## polar orthorhombic (Pca21) Hf0.25Zr0.75O2 with Mg on 6.25% of the cation sites and compensating vacancies on 3.12% of the O sites, stress-free, one quasi-random Zr23Hf7Mg2O62 cell, uniform polarization reversal through the tetragonal structure
HSE06 on r²SCAN+rVV10 geometries results
remark: not checked against measurements
ΔEsw (switching barrier): 25.1 meV per formula unit

## Sr-doped polar orthorhombic Hf₀.₅Zr₀.₅O₂ (Pca2₁) with Sr on 3.12% of cation sites and charge-compensating vacancies on 1.56% of O sites, (001) film at -3% biaxial strain, one quasi-random Zr16Hf15SrO63 cell, lowest unconstrained path found for polarization reversal in 32 formula units
DFT (LDA) results
remark: not checked against measurements; the path passes a structure below both polar states
ΔEsw (switching barrier): 26.4 meV per formula unit

## orthorhombic Pca2₁ ZrO₂, (101) film at +3% biaxial strain, uniform polarization reversal with oxygen crossing the cation planes, through Pbcm
r²SCAN+rVV10 results
remark: not checked against measurements
ΔEsw (switching barrier): 177.5 meV per formula unit
half the switched polarization along c: 74.5 μC cm⁻²
spontaneous polarization along the film normal: 52.2 μC cm⁻²

## Li/Al co-substituted wurtzite ZnO with cation-site fractions of 16.7% Li and 16.7% Al, stress-free, one quasi-random Zn32Li8Al8O48 cell, uniform polarization reversal through the layered hexagonal structure
DFT-r2SCAN results
remark: not checked against measurements
ΔEsw (switching barrier): 78.7 meV per formula unit
energy of the polarization-reversed state with respect to the starting state, for a fixed dopant arrangement: 3.0 meV per formula unit
half the switched polarization along c: 86.4 μC cm⁻²

## Er-doped polar orthorhombic HfO₂ (Pca2₁) with Er on 6.25% of cation sites and charge-compensating vacancies on 1.56% of O sites, (001) film at +2% biaxial strain, one quasi-random Hf30Er2O63 cell, uniform polarization reversal with oxygen crossing the cation planes, through Pbcm
HSE06 on r²SCAN+rVV10 geometries results
remark: not checked against measurements
ΔEsw (switching barrier): 202.8 meV per formula unit

## polar orthorhombic (Pca21) Hf0.5Zr0.5O2 with Be on 3.12% of the cation sites and compensating vacancies on 1.56% of the O sites, (001) film at 0% biaxial strain, one quasi-random Zr16Hf15BeO63 cell, uniform polarization reversal with oxygen crossing the cation planes, through Pbcm
DFT-r2SCAN results
remark: not checked against measurements
ΔEsw (switching barrier): 158.0 meV per formula unit
energy of the polarization-reversed state with respect to the starting state, for a fixed dopant arrangement: 0.9 meV per formula unit
half the switched polarization along c: 72.4 μC cm⁻²

## Ce-substituted Pca2₁ ZrO₂, 12.5% of cation sites, (111) film at 0% biaxial strain, one quasi-random Zr28Ce4O64 cell, lowest unconstrained path found for polarization reversal in 32 formula units
DFT-PBEsol results
remark: not checked against measurements
ΔEsw (switching barrier): 18.8 meV per formula unit

## substoichiometric polar Pca2_1 HfO₂ with uncompensated oxygen vacancies occupying 3.12% of the O sublattice, (001) film at -2% biaxial strain, Hf32O62 cell, uniform polarization reversal with oxygen crossing the cation planes, through Pbcm
DFT-r2SCAN results
remark: not checked against measurements
ΔEsw (switching barrier): 148.2 meV per formula unit
energy of the polarization-reversed state with respect to the starting state, for a fixed dopant arrangement: 0.0 meV per formula unit
half the switched polarization along c: 67.2 μC cm⁻²

## La-doped polar orthorhombic HfO₂ (Pca2₁) with La on 6.25% of cation sites and charge-compensating vacancies on 1.56% of O sites, (001) film at -3% biaxial strain, one quasi-random Hf30La2O63 cell, uniform polarization reversal with oxygen crossing the cation planes, through Pbcm
DFT-PBEsol results
remark: not checked against measurements
ΔEsw (switching barrier): 115.8 meV per formula unit
energy of the polarization-reversed state with respect to the starting state, for a fixed dopant arrangement: 5.3 meV per formula unit
half the switched polarization along c: 64.3 μC cm⁻²

## Ca/Zr co-substituted wurtzite AlN with cation-site fractions of 16.7% Ca and 16.7% Zr, (0001) film at +2% biaxial strain, one quasi-random Al32Ca8Zr8N48 cell, lowest unconstrained path found for polarization reversal in 48 formula units
DFT (LDA) results
remark: not checked against measurements
ΔEsw (switching barrier): 34.7 meV per formula unit

## polar orthorhombic (Pca21) ZrO₂ with Zn on 6.25% of the cation sites and Mo on 6.25% of the cation sites, stress-free, one quasi-random Zr28Zn2Mo2O64 cell, uniform polarization reversal through the tetragonal structure
DFT (LDA) results
remark: not checked against measurements; probably an upper bound; the tetragonal structure is distorted
ΔEsw (switching barrier): 21.8 meV per formula unit

## polar orthorhombic (Pca21) HfO₂ with Al on 3.12% of the cation sites and V on 3.12% of the cation sites, stress-free, one quasi-random Hf30AlVO64 cell, uniform polarization reversal through the tetragonal structure
DFT-PBEsol results
remark: not checked against measurements; the tetragonal structure is distorted
ΔEsw (switching barrier): 47.8 meV per formula unit
energy of the polarization-reversed state with respect to the starting state, for a fixed dopant arrangement: 2.0 meV per formula unit
half the switched polarization along c: 48.9 μC cm⁻²

## Ba-doped polar orthorhombic Hf₀.₅Zr₀.₅O₂ (Pca2₁) with Ba on 3.12% of cation sites and charge-compensating vacancies on 1.56% of O sites, (001) film at -3% biaxial strain, one quasi-random Zr16Hf15BaO63 cell, uniform polarization reversal with oxygen crossing the cation planes, through Pbcm
DFT-PBEsol results
remark: not checked against measurements
ΔEsw (switching barrier): 105.3 meV per formula unit
energy of the polarization-reversed state with respect to the starting state, for a fixed dopant arrangement: 0.4 meV per formula unit
half the switched polarization along c: 61.8 μC cm⁻²

## Ca-doped polar orthorhombic HfO₂ (Pca2₁) with Ca on 6.25% of cation sites and charge-compensating vacancies on 3.12% of O sites, (001) film at +2% biaxial strain, one quasi-random Hf30Ca2O62 cell, uniform polarization reversal with the polar and spacer layers swapping roles
DFT-PBEsol results
remark: not checked against measurements
ΔEsw (switching barrier): 31.8 meV per formula unit
energy of the polarization-reversed state with respect to the starting state, for a fixed dopant arrangement: 31.2 meV per formula unit
half the switched polarization along c: 38.9 μC cm⁻²

## Ga-doped polar orthorhombic Hf₀.₅Zr₀.₅O₂ (Pca2₁) with Ga on 12.5% of cation sites and charge-compensating vacancies on 3.12% of O sites, (001) film at 0% biaxial strain, one quasi-random Hf14Zr14Ga4O62 cell, lowest unconstrained path found for polarization reversal in 32 formula units
HSE06 on r²SCAN+rVV10 geometries results
remark: not checked against measurements
ΔEsw (switching barrier): 75.8 meV per formula unit

## Y-doped polar orthorhombic HfO₂ (Pca2₁) with Y on 12.5% of cation sites and charge-compensating vacancies on 3.12% of O sites, (111) film at +2% biaxial strain, one quasi-random Hf28Y4O62 cell, uniform polarization reversal through the tetragonal structure
r²SCAN+rVV10 results
remark: not checked against measurements
ΔEsw (switching barrier): 34.5 meV per formula unit
energy of the polarization-reversed state with respect to the starting state, for a fixed dopant arrangement: 29.7 meV per formula unit
half the switched polarization along c: 36.3 μC cm⁻²
spontaneous polarization along the film normal: 20.5 μC cm⁻²

## Ce-substituted Pca2₁ Hf₀.₅Zr₀.₅O₂, 12.5% of cation sites, (111) film at +2% biaxial strain, one quasi-random Hf14Zr14Ce4O64 cell, uniform polarization reversal with the polar and spacer layers swapping roles
DFT-r2SCAN results
remark: not checked against measurements; another path to the same state is lower
ΔEsw (switching barrier): 39.0 meV per formula unit

## polar orthorhombic (Pca21) ZrO₂ with Ca on 6.25% of the cation sites and Nb on 12.5% of the cation sites, stress-free, one quasi-random Zr26Nb4Ca2O64 cell, uniform polarization reversal with oxygen crossing the cation planes, through Pbcm
DFT-r2SCAN results
remark: not checked against measurements
ΔEsw (switching barrier): 133.5 meV per formula unit
energy of the polarization-reversed state with respect to the starting state, for a fixed dopant arrangement: 3.9 meV per formula unit
half the switched polarization along c: 70.2 μC cm⁻²

## Ga/Lu co-substituted wurtzite AlN with cation-site fractions of 16.7% Ga and 16.7% Lu, stress-free, one quasi-random Al32Ga8Lu8N48 cell, lowest unconstrained path found for polarization reversal in 48 formula units
DFT-r2SCAN results
remark: not checked against measurements
ΔEsw (switching barrier): 69.8 meV per formula unit

## Sn-substituted Pca2₁ Hf₀.₅Zr₀.₅O₂, 6.25% of cation sites, (001) film at 0% biaxial strain, one quasi-random Hf15Zr15Sn2O64 cell, lowest unconstrained path found for polarization reversal in 32 formula units
HSE06 on r²SCAN+rVV10 geometries results
remark: not checked against measurements
ΔEsw (switching barrier): 40.9 meV per formula unit

## wurtzite-structure ZnS with 16.7% of its cation sites occupied by Mg, stress-free, one quasi-random Zn40Mg8S48 cell, uniform polarization reversal through the layered hexagonal structure
r²SCAN+rVV10 results
remark: not checked against measurements
ΔEsw (switching barrier): 300.0 meV per formula unit
energy of the polarization-reversed state with respect to the starting state, for a fixed dopant arrangement: 0.0 meV per formula unit

## substoichiometric polar Pca2_1 ZrO₂ with uncompensated oxygen vacancies occupying 1.56% of the O sublattice, (001) film at -2% biaxial strain, Zr32O63 cell, uniform polarization reversal with oxygen crossing the cation planes, through Pbcm
DFT-r2SCAN results
remark: not checked against measurements
ΔEsw (switching barrier): 119.2 meV per formula unit
energy of the polarization-reversed state with respect to the starting state, for a fixed dopant arrangement: 0.1 meV per formula unit
half the switched polarization along c: 65.0 μC cm⁻²

## Mg/V co-substituted wurtzite AlN with cation-site fractions of 25% Mg and 12.5% V, stress-free, one quasi-random Al30Mg12V6N48 cell, uniform polarization reversal through the layered hexagonal structure
HSE06 on r²SCAN+rVV10 geometries results
remark: not checked against measurements
ΔEsw (switching barrier): 88.6 meV per formula unit

## Li/Al co-substituted wurtzite ZnO with cation-site fractions of 25% Li and 25% Al, stress-free, one quasi-random Zn24Li12Al12O48 cell, uniform polarization reversal through the layered hexagonal structure
DFT (LDA) results
remark: not checked against measurements
ΔEsw (switching barrier): 51.4 meV per formula unit
energy of the polarization-reversed state with respect to the starting state, for a fixed dopant arrangement: 3.5 meV per formula unit
half the switched polarization along c: 88.3 μC cm⁻²